## pseudomorphic Cu on clean cubic TaN(100)
r2SCAN+rVV10 results
remark: this method missed its lab check on wetting; includes a change of the substrate itself; a soft, vacancy-free slab, unlike the real crystal
incremental formation energy per atom of layer 3 vs. unstrained bulk metal: 0.30 eV